* bare bixbyite In2O3(111) surface, reaction InCl3(CO)* + CO(g) → InCl3(CO)2* at a top In atom (originally bonded to 5 O), A = 1.78 nm² per surface cell: r²SCAN+rVV10 (remark: not checked against measurements; a state may be metastable) reaction energy for uptake of the ligand -0.24 eV
* beta-Ga2O3 [C2/m], Bi on Ga's site, in its lowest form at each charge: DD-r²SCAN (remark: not checked against measurements) (2+/+) double donor level above the valence band 2.81 eV, pressure coefficient of ε(+2/+1) − EV 19 meV/GPa, pressure coefficient of the energy separation from the (+2/+1) level up to the CBM 25 meV/GPa
* rutile-type TiO2–SiO2 superlattice with (101) interfaces, repeated bilayer of 2 and 1 cation planes, free of stress, P21/c structure, ideal rutile basis, constant-strain monodomain values at 0 K: DFT-LDA (remark: the same calculation in r2SCAN+rVV10 missed its lab check; undoped rutile TiO2 comes out much too soft) smallest principal static dielectric constant εs,min 30.4, second-largest eigenvalue of the total (electronic + ionic) dielectric tensor 35.5, largest eigenvalue of the static dielectric tensor 44.4
* H-covered Ge(111) with one adatom bound to each topmost Ge, etch step (*Ge)3GeH + HF(g) → (*Ge)2GeHF + *GeH (HF breaking the Ge-Ge back bond), 1.25 nm² slab model: RPBE//r²SCAN+rVV10 (remark: not checked against measurements) pre-reaction adsorption energy (negative = favorable) 0.00 eV, reaction energy from separated reactants to product 0.95 eV
* gaseous SiCl3I, name: trichloroiodosilane: ωB97M-V without VV10//ωB97X-D3(BJ) permanent dipole moment 0.43 D
* Mo in place of one Ru atom in the top plane of the Ru(10-11) surface: rev-vdW-DF2 vertical position of Mo above the clean surface's outermost atoms 0.04 Å, displacement Δr of Mo from its nominal lattice site 0.05 Å, Mo–Ru nearest-neighbour distance 2.56 Å, Bader charge on Mo 0.61 e, largest atomic displacement in the host lattice 0.03 Å
* Ruddlesden-Popper form of Ba2ZrO4, (001)-oriented film under -2% biaxial strain, space group I4/mmm: r²SCAN+rVV10 (remark: not checked against measurements) mean distance between barium and its coordinating neighbours 2.851 Å, minimum first-shell bond length R_min of Ba 2.648 Å, Ba-site ECoN 8.8, largest deviation of Ba from its ideal lattice site 0.09 Å, mean distance between zirconium and its coordinating neighbours 2.074 Å, minimum first-shell bond length R_min of Zr 2.049 Å
* bare W(110), reaction Hf(NMe2)4 → Hf(NMe2)3* + NMe2* (Hf(NMe2)4 = tetrakis(dimethylamido)hafnium) at a full inhibitor layer of ethanol (bound by EtOH → C2H5O* + ½ H2; 6.7 per nm²), less one molecule per cell,, 1.48 nm² cell, gas at 10 Pa: transition-state theory on rev-vdW-DF2//r²SCAN+rVV10 (remark: not checked against measurements; from a constrained structure, not a true saddle; its electronic state is in doubt; the final products' energy is unknown; the reference layer relaxed to a lower form; with estimated vibrations) log10 of the net rate per site in s⁻¹ at 150 °C, for this reaction in the absence of competing ones -37.3, log10 of the net rate per site in s⁻¹ at 250 °C, for this reaction in the absence of competing ones -31.5, log10 of the net rate per site in s⁻¹ at 350 °C, for this reaction in the absence of competing ones -27.6
* P in place of one Si atom 4.5 Å below the Si-terminated hexagonal MoSi2(10-11) surface: rev-vdW-DF2 (remark: this method missed its lab check on pure metals) substitutional impurity formation energy (μ_P set by gaseous PH3 minus 3/2 H2, μ_Si by bulk solid Si) -0.08 eV
* an isolated pair of neutral Ti and Y atoms, lowest electronic state found, spin-unrestricted: scalar-relativistic r²SCAN mean-square total spin ⟨S²⟩ at a distance of 0.6 Å 0.76, mean-square total spin ⟨S²⟩ at a distance of 0.7 Å 0.76, mean-square total spin ⟨S²⟩ at a distance of 0.8 Å 0.76, mean-square total spin ⟨S²⟩ at a distance of 0.9 Å 0.76, mean-square total spin ⟨S²⟩ at a distance of 1 Å 3.76, mean-square total spin ⟨S²⟩ at a distance of 1.1 Å 3.76
* gaseous CF3CHO, name: trifluoroacetaldehyde: binary-encounter-Bethe (BEB) theory on Hartree-Fock orbitals with an ωB97M-V threshold (remark: not checked against measurements) electron-impact TICS at 12 eV 0.0284 Å², electron-impact TICS at 15 eV 0.217 Å², electron-impact TICS at 20 eV 0.763 Å², electron-impact TICS at 30 eV 2.79 Å², electron-impact TICS at 50 eV 5.35 Å², electron-impact TICS at 70 eV 6.50 Å²
* SiO2 (amorphous, Si-CH3 coverage 4.1 nm⁻²), C atom (in a molecule with no bond to the surface; bonded to 2 H and 2 C) of intact adsorbed Si(nPr)(OMe)3, adsorbed at an areal density of 0.69/nm²: r²SCAN+rVV10 (remark: one small patch, and a learned potential made the glass) minimum C–H bond length 1.09 Å, d_max(C–H) 1.10 Å, shortest C–C bond 1.52 Å, longest C-C bond distance 1.53 Å, height z (z = 0 at the top heavy atom of the adsorbate-free surface) 1.1 Å
* gas-phase dissociative ionization e⁻ + InMe2(OSiH3) → InMe(OSiH3) + CH3⁺ + 2 e⁻: CCSD(T)//ωB97X-D3(BJ) (remark: not checked against measurements) thermochemical onset at 0 K 12.46 eV
* (2×2) phase of fcc-site O on Ir(111) at 1/4 ML coverage, O atom (bonded to C; O-C 1.17 Å) of intact adsorbed CoCp(CO)2, adsorbed at an areal density of 0.98/nm²: r²SCAN ΔSCF on r²SCAN+rVV10 geometries (remark: not checked against measurements; partly dissociated, with a bond stretched by over 18%; at best metastable, as a reacted form is lower; a bond of the surface opens) core-level O 1s binding-energy shift (relative to O bonded to C in gaseous CoCp(CO)2, after adding the adsorbate-free surface's work function) -2.26 eV, initial-state part of the O 1s shift (relative to O bonded to C in gaseous CoCp(CO)2, after adding the adsorbate-free surface's work function) 0.37 eV, final-state (screening) part of the O 1s shift (relative to O bonded to C in gaseous CoCp(CO)2, after adding the adsorbate-free surface's work function) -2.63 eV
* TiSi2 (Strukturbericht C54), (011) twin boundary, W on Ti site, areal solute density 1/1.13 nm⁻², indices referred to a cell with a < b < c: DFT (PBEsol) (remark: not checked against measurements) change in ideal work of separation per segregant atom, Rice-Wang thermodynamic model, segregant at its most favourable site on either fracture surface (negative if embrittling) -0.11 eV
* fluorinated (-111)-oriented slab of monoclinic ZrO2 with 18.0 × 10¹⁴ fluorine atoms per cm², reaction Zr(acac)3* + F* + Hacac(g) → Zr(acac)4* + HF(g) at a top Zr atom (originally bonded to already come out onto the surface, 6.4 Å from its site, and has 6 F), 1.33 nm² cell of a rebuilt version of the surface: HSE06-D3(BJ)//r²SCAN+rVV10 (remark: not checked against measurements; a state may be metastable; crowded by its periodic images; includes a rearrangement of the surface; the surface has many rebuilt forms, and lower ones may exist; the surface is metastable, as it has a lower form) reaction energy for uptake of the ligand 0.58 eV
* amorphous indium gallium zinc oxide with an atomic ratio of In:Ga:Zn = 3:1:2, Ga atom (bonded to 4 O; 3.81 Å from the defect) at an O vacancy holding one H (charge -1; as H on metal; the missing O was bonded to 4 In; nearest metals In at 1.9 Å, In at 2.0 Å, In at 2.3 Å, In at 2.3 Å and Ga at 3.5 Å): HSE06 on r²SCAN geometries (remark: such values missed their lab check; a learned potential made the glass; metals trap two of the electrons, and in HSE06 such forms are almost never as stable as charge +1) ⁷¹Ga quadrupole coupling constant (C_Q) 14.7 MHz
* amorphous Ta2O5 with 4.7 OH/nm², reaction BuSH → SBu* + H* (by S-H scission; BuSH = butanethiol), surface cell area 1.27 nm², p = 10 Pa: transition-state theory on ωB97M-V//r²SCAN+rVV10 (remark: r2SCAN+rVV10 missed its lab check on sticking probabilities; one patch of a glass that a learned potential made; the slab has a lower form; with estimated vibrations) log10 of the surface reaction rate constant relative to the adsorbed state, k in s⁻¹, T = 250 °C 3.8
* Al(N(CH3)2)2(CH3) adsorbed on Al-terminated Al3Ti(110): detailed balance with unit sticking on optB88-vdW//rev-vdW-DF2 (remark: the same calculation in rev-vdW-DF2 missed its lab check on binding energies) lg(k_des/s⁻¹) at T = 200 °C -6.7, lg(k_des/s⁻¹) at T = 300 °C -2.0, lg(k_des/s⁻¹) at T = 400 °C 1.3
* homogeneous gas reaction in which HfF4 and AlI3 swap ligands to yield HfF3I and AlFI2: PBE0-D3(BJ)//ωB97X-D3(BJ) (remark: not checked against measurements) 298 K reaction enthalpy 9.4 kJ mol⁻¹
* amorphous InGaZnO4, Ga atom (bonded to 4 O; 3.28 Å from the defect) at an O vacancy holding one H (charge -1; as H on metal; the missing O was bonded to 1 In, 1 Ga and 2 Zn; nearest metals Zn at 1.9 Å, Zn at 2.1 Å, In at 2.7 Å, Ga at 2.7 Å and Zn at 3.1 Å): HSE06 on r²SCAN geometries (remark: such values missed their lab check; a learned potential made the glass; metals trap two of the electrons, and in HSE06 such forms are almost never as stable as charge +1) ⁷¹Ga quadrupole coupling constant (C_Q) 17.2 MHz
* 2H-MoSe2 (P63/mmc) with Nb on 2% of the Mo sites (3.2×10²⁰ cm⁻³), bulk layered crystal, periodic array of neutral dopants, at the undoped r2SCAN+rVV10 lattice, no spin-orbit coupling: LAK on r²SCAN+rVV10 geometries (remark: not checked against measurements) zone-folding-corrected Fermi velocity ratio vF(doped)/vF(undoped band) 0.97, band-unfolding weight on the Fermi surface 83 %, Nb character of the band at the Fermi surface 4.1 %, projected weight of the undoped band on the atom to be replaced, at the Fermi surface 1.4 %
* tetragonal (P4mm) BaTiO3(001) sandwiched between short-circuited Pt(001) electrodes, 17 cation planes thick, ending in BaO, at -2% biaxial strain, fcc Pt strained to fit the film, abrupt single-domain model, planes counted from the interface that the polarization points away from: r²SCAN+rVV10 (remark: not checked against measurements) average cation Bader charge in cation layer 1 1.51 e, average cation Bader charge in cation layer 2 2.25 e, average cation Bader charge in cation layer 3 1.56 e, average cation Bader charge in cation layer 4 2.27 e, average cation Bader charge in cation layer 5 1.56 e, average cation Bader charge in cation layer 6 2.27 e
* [Ti(OH)3(H2O)3] species in an aqueous medium, oct., spin mult. 2: B3LYP-D4/C-PCM with no outer waters highest harmonic vibrational frequency 3839 cm^-1
* isolated slab with 12 metal-atom layers built from bulk ferroelectric Pca21 ZrO2 in the (101) orientation, polar axis along c, 3 H2O adsorbed on each surface and 1 H⁺ transferred from the positive to the negative surface per 37 Å² cell: r²SCAN+rVV10 (remark: not checked against measurements) surface stress fxx (x along the 5.06 Å cell edge, tensile > 0) 0.67 N/m, surface stress perpendicular to the 5.06 Å cell edge (tensile positive) 0.59 N/m, absolute value of the shear surface stress τxy with x parallel to the 5.06 Å lattice vector 0.82 N/m
* H-saturated Si(100)-2×1 (two H per dimer, one on each Si), band of the bend of SiH bonded to three Si (8 modes per cell) at the reacting site before the step Si-H* + SiCl4 → Si-SiCl3* + HCl, A_cell = 1.2 nm²: r²SCAN+rVV10 (remark: not checked against measurements; this method's intensities are noisy on Si and Ge, and weak ones by twofold or more) IR intensity per cell with the field normal to the surface 0.7 km/mol
* Li and Nb co-doped wurtzite GaN (16.7% and 16.7% of cation sites, respectively), cell and ions relaxed to zero stress, single Ga32Li8Nb8N48 SQS cell: r²SCAN+rVV10 (remark: the gap is narrow, which makes responses unsure) mean basal-plane Born effective charge of Ga (⊥ c) 2.77 e, mean Z*zz of Ga (z ∥ c) 2.93 e, mean basal-plane Born effective charge of Li (⊥ c) 0.98 e, mean Z*zz of Li (z ∥ c) 1.01 e, mean basal-plane Born effective charge of Nb (⊥ c) 4.23 e, mean Z*zz of Nb (z ∥ c) 4.93 e
* O-terminated TiN(111) (1 ML of O on the sites of the next N layer, with H on one third of the O atoms), C atom (in C4HF5, which has no bond to the surface; bonded to H and 2 C) of reacted hexafluorobutadiene (split into C4HF5 (with H from the slab, with no bond to the surface) and HF (with H from the slab, with no bond to the surface)), adsorbed at an areal density of 1.08/nm²: r²SCAN ΔSCF on r²SCAN+rVV10 geometries (remark: not checked against measurements; an idealized termination; other products may be lower) initial-state part of the C 1s shift (relative to C bonded to 2 C and F in gaseous C4F6, after adding the adsorbate-free surface's work function) -4.20 eV
* gaseous MoCl5(AsH3), name: (arsine)pentachloromolybdenum: ωB97M-V//ωB97X-D3(BJ) (remark: not checked against measurements; far from the other functionals) IE_v 9.08 eV, electron affinity (adiabatic) 4.20 eV, anion vertical detachment energy 4.38 eV
* the gas-phase dissociation MoO2Cl(OH)⁺ → MoO2Cl⁺ + OH: ωB97M-V//ωB97X-D3(BJ) (remark: not checked against measurements) 0 K dissociation energy 2.67 eV
* gas-phase dissociative ionization e⁻ + HNsBu2 → CH3CH2CH(CH3)NH + CH3CHCH2CH3⁺ + 2 e⁻, parent molecule: di-sec-butylamine: PBE0-D3(BJ)//ωB97X-D3(BJ) thermochemical onset at 0 K 10.44 eV
* RhSi (rhodium silicide) [Pnma, #62], off-center N_Si: r²SCAN + defect scattering theory (remark: not checked against measurements; only the initial slope, as a whole at.% may add far less) Δρ0,avg/c in the dilute limit 177 μΩ cm per at.%, a-axis residual resistivity per atomic percent in the dilute limit 398 μΩ cm per at.%, specific residual resistivity along the b axis (dilute limit) 29.3 μΩ cm per at.%, residual resistivity increase per at.% of defects along [001], dilute limit 104 μΩ cm per at.%